Simulation summary

CoTi2S4 (C2/m), (010) surface plane, film thickness 6.6 Å by vdW-DF -> calculated band gap 0.00 eV
Sc2PBi (R3m), (11-20) surface, 7.4 Å film by MS0 -> calculated band gap 0.00 eV
Sr2Y2Au2Se3S3 (Pm) by M08-SO -> calculated band gap 3.61 eV
RbNaMg2Bi2 (P4mm) by B1WC -> calculated band gap 0.80 eV
BaSr3Sb2O (I4mm) by DFT (PBEsol) -> calculated band gap 0.69 eV
Hf2WGa2 (P4/mbm), (100) surface, 13.8 Å film by r2SCAN meta-GGA -> calculated band gap 0.00 eV
Mg5Rh4Pt (P4/mmm) by r²SCAN+SOC -> calculated band gap 0.00 eV
SnHgS2 (P-1), (010) surface plane, film thickness 10.4 Å by DFT-LDA -> calculated band gap 0.00 eV
TiNbMoZn (P4mm) by DFT-LDA -> calculated band gap 0.00 eV
lithium chloride (LiCl) (P6_3/mmc), (10-10) surface plane, film thickness 12.3 Å by DFT (PBEsol) -> calculated band gap 5.67 eV; vs observed: bulk LiCl (Fm-3m): band gap 9.5 eV (approximate, exciton absorption not clearly separated, optical absorption)
Sc4SnBiN2 (P-6m2), (11-20) surface plane, film thickness 8.3 Å by HSE06 hybrid DFT -> calculated band gap 0.00 eV
Sn7GeS2Se4Te2 (I4mm) by rMS-RPBEl -> calculated band gap 0.00 eV
Ru2PtNiAl4 (P4mm), (110) surface plane, film thickness 8.5 Å by HSE06 hybrid DFT -> calculated band gap 0.00 eV
Mg2YIn3 (Cmmm), (100) surface plane, film thickness 9.0 Å by MS0 -> calculated band gap 0.00 eV
BaMgGe (P4/nmm) by HSE06 hybrid DFT -> calculated band gap 0.00 eV
Fr2NiHF3 (Fmm2) by DD-r²SCANH -> calculated band gap 7.30 eV